clean Pd(111), C atom (bonded to 3 C, and to Pd of the surface) of intact adsorbed Ru(EtCp)2, θ = 0.95 nm⁻²
functional: r²SCAN+rVV10
remark: partly dissociated, with a bond stretched by over 18%
C-C bond length (min): 1.46 Å
length of the longest carbon–carbon bond: 1.51 Å
C–Pd bond length to the surface: 2.17 Å
height z (z = 0 at the top heavy atom of the adsorbate-free surface): 2.4 Å